ordered Mg0.125Zn0.875Se [No. 216], interstitial B, an ordered alloy by r2SCAN -> distance from the B atom to its nearest neighbour, Zn (charge +1) 1.94 Å, distance from the B atom to its nearest neighbour, Se (charge 0) 1.87 Å, distance from the B atom to its nearest neighbour, Se (charge -1) 1.94 Å